First-principles data

- monoclinic CdInGaSe2Te2 [#5]: r2SCAN+D3(BJ) atomic volume 31 Å3/atom
- orthorhombic CaAg3Al2 [#65]: DFT-r2SCAN calculated band gap 0.0 eV
- cubic Ni3AgN [#221], under biaxial strain of -1.5% in the (001) plane: DFT-HSE06 density of states N(E) averaged over approximately EF ± 0.2 eV 0.269 states/eV per atom, spin polarization near EF -19.51 %, highest spin moment of any atom 0.576 Bohr magnetons, strain-induced change in total energy 4.388 meV atom⁻¹, average in-plane stress (tensile positive) -4.639 GPa
- orthorhombic CuRh2Al4 [#65]: DFT-HSE06 calculated band gap 0.0 eV